First-principles data

We ran MACE-MPA-0 (machine-learned potential) on rhombohedral NbSi4CGe4 (R3m) and found that its ΔHf is 0.26 eV per atom.

When tetragonal hafnium vanadium oxide HfVO4 (P-42_1m) (+1% (001) biaxial strain) is calculated with MACE-MPA-0 (machine-learned potential), the cell volume per atom is 11.7 Å³ per atom.